Simulation summary

hexagonal Zr3CuGa5 (P-62m, hexagonal) by DFT (r2SCAN) → ρ(300 K) 115.3 μΩ·cm
trigonal Ca2SnS3 (P-3m1, trigonal) by PET-MAD-S 1.6 (machine-learned potential) → E_f -1.77 eV per atom